Computed values

r²SCAN+rVV10 gives the etch step (*Ge)2(*GeI)GeI + H2O(g) + H2O(g) → (*Ge)2(*GeI)Ge(OH) + HI(g) + H2O(g) (H2O replacing I, with a second H2O as the proton's relay) on mono-I-terminated Ge(100)-(2×1) (one I bonded to each dimer atom) (A = 1.28 nm² per surface cell) (remark: this method missed its lab check on barriers; the saddle covers only part of the step) an activation barrier (from the adsorbed state) of 0.88 eV, a transition-state energy (relative to the separated reactants) of 0.26 eV, a reverse barrier (from an intermediate) of 0.66 eV and an overall barrier (largest rise from any state to a later one, desorption included) of 1.30 eV.
HSE06-D3(BJ)//r²SCAN+rVV10 with a ωB97M-V cluster correction predicts that the etch step (*Si)3CH + HCl(g) → (*Si)3CCl + H2(g) (HCl replacing H) on SiC (4H polytype, (000-1) surface, each top C singly H-terminated) (0.98 nm² slab model) (remark: r2SCAN+rVV10 missed its lab check on barriers; on the hexagonally stacked one of this polytype's two terraces) has an activation barrier (from the adsorbed state) of 4.02 eV, a transition-state energy (relative to the separated reactants) of 3.82 eV, a reverse barrier (from the adsorbed products) of 3.20 eV and an overall barrier (largest rise from any state to a later one, desorption included) of 4.02 eV.